According to harmonic transition-state theory on rev-vdW-DF2, Ta(NH3)Cl* → Ta(HCl)(NH2)* on the N-terminated ε-TaN(10-11) surface (remark: this method missed its lab check on barriers; only an estimate, as no saddle converged) has a 200 °C forward rate constant, log10(k/s⁻¹) of -3.0, a 300 °C forward rate constant, log10(k/s⁻¹) of -0.2, a 400 °C forward rate constant, log10(k/s⁻¹) of 1.7 and a common logarithm of the rate constant of the back reaction in s⁻¹ at 300 °C of 12.3. According to harmonic transition-state theory on optB88-vdW//rev-vdW-DF2, the reaction Ru(cymene)(chd)* → Ru(cyclo[C(CH(CH2)(CH3))CHCHC(CH3)CHCH])(chd)* + H* on Ru(10-15) (chd: 1,3-cyclohexadiene, cymene: p-cymene) (remark: the same calculation in rev-vdW-DF2 missed its lab check on barriers) has a 200 °C forward rate constant, log10(k/s⁻¹) of 5.3, a 300 °C forward rate constant, log10(k/s⁻¹) of 6.5, a 400 °C forward rate constant, log10(k/s⁻¹) of 7.4, a log10 of the reverse rate coefficient in s⁻¹ per surface site at 300 °C, for unit coverages of the reacting species of 7.4 and a log10 of the probability of reaction per surface impingement from the gas at 300 °C of 0.0. At the harmonic transition-state theory on optB88-vdW//rev-vdW-DF2 level, the reaction Rh(cod)* + O* → Rh(cyclo[CCH2CH2CHCHCH2CH2CH])* + OH* on Rh(211) (cod: 1,5-cyclooctadiene) (remark: the same calculation in rev-vdW-DF2 missed its lab check on barriers) shows a log₁₀(k1/s⁻¹), forward step, per site with θ = 1 for each adsorbed reactant, T = 200 °C of 0.0, a log₁₀(k1/s⁻¹), forward step, per site with θ = 1 for each adsorbed reactant, T = 300 °C of 2.2, a log₁₀(k1/s⁻¹), forward step, per site with θ = 1 for each adsorbed reactant, T = 400 °C of 3.8 and a log10 of the reverse rate coefficient in s⁻¹ per surface site at 300 °C, for unit coverages of the reacting species of 0.0. According to harmonic transition-state theory on r²SCAN+rVV10//rev-vdW-DF2, the reaction Ir(cod)* + O* → Ir(cyclo[CCH2CH2CHCHCH2CH2CH])* + OH* on Ir(211) (cod: 1,5-cyclooctadiene) (remark: the same calculation in rev-vdW-DF2 missed its lab check on barriers) has a log₁₀(k1/s⁻¹), forward step, per site with θ = 1 for each adsorbed reactant, T = 200 °C of 1.0, a log₁₀(k1/s⁻¹), forward step, per site with θ = 1 for each adsorbed reactant, T = 300 °C of 3.1, a log₁₀(k1/s⁻¹), forward step, per site with θ = 1 for each adsorbed reactant, T = 400 °C of 4.5 and a log10 of the reverse rate coefficient in s⁻¹ per surface site at 300 °C, for unit coverages of the reacting species of -0.4. At the harmonic transition-state theory on rev-vdW-DF2 level, the reaction Mo(cyclo[CCHCHCHCHCH])* → Mo* + cyclo[CCHCHCHCHCH]* on Si-terminated tetragonal MoSi2(112) (remark: this method missed its lab check on barriers; DFT didn't follow the whole path) shows a 200 °C forward rate constant, log10(k/s⁻¹) of -4.9, a 300 °C forward rate constant, log10(k/s⁻¹) of -1.6, a 400 °C forward rate constant, log10(k/s⁻¹) of 0.7 and a log10 of the reverse rate coefficient in s⁻¹ per surface site at 300 °C, for unit coverages of the reacting species of 10.6. At the harmonic transition-state theory on optB88-vdW//rev-vdW-DF2 level, the reaction Al(CH3CH(CH2)CH3)3* → Al(CH3CH(CH2)CH3)2* + CH3CH(CH2)CH3* on Al-terminated θ-CuAl2(001) precovered with 15.9 Al per nm² (1.83 nm² cell) (remark: the same calculation in rev-vdW-DF2 missed its lab check on clean surfaces' barriers; the surface itself rearranges; a bond is so stretched that an adsorbate may be little more than its pieces; an adsorbed state may be short-lived; no saddle was found on the path; may be too fast, as any rise to the separated fragments isn't counted) shows a 200 °C forward rate constant, log10(k/s⁻¹) of 13.0, a 300 °C forward rate constant, log10(k/s⁻¹) of 13.1 and a 400 °C forward rate constant, log10(k/s⁻¹) of 13.1. At the harmonic transition-state theory on r²SCAN+rVV10//rev-vdW-DF2 level, SiHN(CH3)2* dissociation into SiN(CH3)2* and H* on the Si-terminated C49-TiSi2(021) surface (a < c < b) (remark: the same calculation in rev-vdW-DF2 missed its lab check on barriers) shows a 200 °C forward rate constant, log10(k/s⁻¹) of 10.3, a 300 °C forward rate constant, log10(k/s⁻¹) of 11.1, a 400 °C forward rate constant, log10(k/s⁻¹) of 11.6 and a log10 of the reverse rate coefficient in s⁻¹ per surface site at 300 °C, for unit coverages of the reacting species of 5.8. At the harmonic transition-state theory on optB88-vdW//rev-vdW-DF2 level, the reaction Mo(acac)3* → Mo(CH3C(O)CC(CH3)O)(acac)2* + H* on Mo(110) (acac: acetylacetonate) (remark: the same calculation in rev-vdW-DF2 missed its lab check on barriers) shows a 200 °C forward rate constant, log10(k/s⁻¹) of 7.8, a 300 °C forward rate constant, log10(k/s⁻¹) of 8.8, a 400 °C forward rate constant, log10(k/s⁻¹) of 9.6, a log10 of the reverse rate coefficient in s⁻¹ per surface site at 300 °C, for unit coverages of the reacting species of 5.4 and a log10 of the probability of reaction per surface impingement from the gas at 300 °C of 0.0. At the harmonic transition-state theory on optB88-vdW//rev-vdW-DF2 level, dissociation of adsorbed SiCl2I into SiCl2* and I* on Si-terminated NbSi2(10-12) (remark: the same calculation in rev-vdW-DF2 missed its lab check on barriers) shows a 200 °C forward rate constant, log10(k/s⁻¹) of 11.8, a 300 °C forward rate constant, log10(k/s⁻¹) of 11.9, a 400 °C forward rate constant, log10(k/s⁻¹) of 12.0 and a log10 of the reverse rate coefficient in s⁻¹ per surface site at 300 °C, for unit coverages of the reacting species of 8.2. At the harmonic transition-state theory on RPBE//rev-vdW-DF2 level, the surface dissociation step CH3C(O)CC(CH3)O* + * → CH3CCC(CH3)O* + O* on Al/Rh-terminated RhAl(110) shows a 200 °C forward rate constant, log10(k/s⁻¹) of 2.0, a 300 °C forward rate constant, log10(k/s⁻¹) of 3.8, a 400 °C forward rate constant, log10(k/s⁻¹) of 5.1 and a log10 of the reverse rate coefficient in s⁻¹ per surface site at 300 °C, for unit coverages of the reacting species of 2.5. At the harmonic transition-state theory on optB88-vdW//rev-vdW-DF2 level, CH* → C* + H* on the Al-terminated (110) surface of Al3Ti (remark: the same calculation in rev-vdW-DF2 missed its lab check on barriers) shows a 200 °C forward rate constant, log10(k/s⁻¹) of 1.9, a 300 °C forward rate constant, log10(k/s⁻¹) of 3.9, a 400 °C forward rate constant, log10(k/s⁻¹) of 5.3 and a log10 of the reverse rate coefficient in s⁻¹ per surface site at 300 °C, for unit coverages of the reacting species of 9.7. According to harmonic transition-state theory on rev-vdW-DF2, the reaction Al(dmap)Cl* → AlCl* + dmap* on Al/Ni-terminated NiAl(110) (dmap: 1-dimethylamino-2-propoxide) (remark: this method missed its lab check on barriers; DFT didn't follow the whole path) has a 200 °C forward rate constant, log10(k/s⁻¹) of 0.4, a 300 °C forward rate constant, log10(k/s⁻¹) of 2.6, a 400 °C forward rate constant, log10(k/s⁻¹) of 4.2 and a log10 of the reverse rate coefficient in s⁻¹ per surface site at 300 °C, for unit coverages of the reacting species of 10.9.